* Ba6Te3SeS2 (space group C2/m), vacancy on the Se sublattice: r2SCAN+rVV10 with HSE06 band edges (remark: further charges may be stable) zero phonon line (electron capture at charge +2) 1.30 eV, relaxation energy (electron capture at charge +2) 0.38 eV, mean phonon energy (electron capture at charge +2) 14 meV, lower bound on the Huang Rhys factor (electron capture at charge +2) 27.4, classical barrier to nonradiative capture (electron capture at charge +2) 0.56 eV, emission peak if radiative (electron capture at charge +2) 0.92 eV
* SrCuAs (space group P6_3/mmc), Sr interstitial, at the allowed chemical potentials that minimize its formation energy: r2SCAN with HSE06 band edges (remark: further charges may be stable) formation energy with Fermi level at valence band top (charge +2) 5.12 eV, formation energy with Fermi level at valence band top (charge +1) 5.38 eV, formation energy with Fermi level at valence band top (charge 0) 5.87 eV
* polar orthorhombic ZrO2, substitutional Nb on the Zr site: r2SCAN with HSE06 band edges unpaired electrons (charge +1) 0.00, unpaired electrons (charge 0) 1, unpaired electrons (charge -1) 2
* La2MoO6 (space group I41/acd), interstitial Mo: HSE transition level above valence band (+6/+5) 1.72 eV, transition level below conduction band (+6/+5) 2.28 eV, transition level above valence band (+5/+4) 1.99 eV, transition level below conduction band (+5/+4) 2.01 eV, transition level above valence band (+4/+3) 2.05 eV, transition level below conduction band (+4/+3) 1.95 eV
* Cs2HfF6 (space group P-3m1), H at an interstitial site, at the allowed chemical potentials that minimize its formation energy: r2SCAN with HSE06 band edges formation energy with Fermi level in mid gap 0.98 eV
* YWC2 (space group Pnma), (101) surface, ending in Y over C and Y: r²SCAN tensile surface stress averaged over directions -3.2 N/m
* HfZrO4 (space group Pc), substitutional Sc on the Hf site paired with substitutional La on the Hf site, compositionally ordered alloy: r²SCAN metastable transition level above valence band (-1/-2) 0.45 eV
* Cu2Ga2SeS3 (space group C2), substitutional N on the S site, Wyckoff 2b, (x, y, z) = (0, 0.24, 0.5): r2SCAN with HSE06 band edges (remark: further charges may be stable) zero phonon line (electron capture at charge 0) 1.55 eV, relaxation energy (electron capture at charge 0) 0.16 eV, mean phonon energy (electron capture at charge 0) 30 meV, lower bound on the Huang Rhys factor (electron capture at charge 0) 5.2, classical barrier to nonradiative capture (electron capture at charge 0) 3.08 eV, emission peak if radiative (electron capture at charge 0) 1.39 eV
* rock-salt TaC, diffusion of the Ni_Ta-V_Ta complex: r²SCAN migration barrier (in all three dimensions) 3.71 eV, top of the highest hop in which the guest moves 0.42 eV
* KCrP2S7 (space group C2), (10-1) surface, ending in S over S, P, S, KCrS3, S and P: r²SCAN filled surface states above valence top 0.21 eV, tensile surface stress averaged over directions 0.0 N/m
* Ba2Cu2CoO2S2(101) (space group I4/mmm), outermost layer CoO, subsurface S, from the bulk band edges: r²SCAN ionization potential 4.40 eV
* Fe4O5 (space group Cmcm), (130) surface, ending in half a plane of FeO over FeO, O, Fe, O, FeO and FeO, from the bulk band edges: r2SCAN+U ionization potential 4.43 eV